First-principles data

At the r2SCAN meta-GGA level, Hf2TlN (P63/mmc) shows a V/N of 17 A^3/atom.

According to MACE-MPA-0 (machine-learned potential), C2Mg (#136) has a V/N of 13 A^3/atom.